Calculated properties

When the (601) surface of V4Rh in C2/m is calculated with r2SCAN, the work function is 3.79 eV.
We ran r2SCAN on the Mo$_{4}$CP$_{2}$(201) surface in Pbam and found that its work function is 4.44 eV.
When the Mn$_{3}$Pd(01$\bar{1}$5) surface in R$\bar{3}$m is calculated with r2SCAN, the work function is 3.83 eV.
When the Co$_{5}$SiB$_{2}$(112) surface in I4/mcm is calculated with r2SCAN, the work function is 4.42 eV.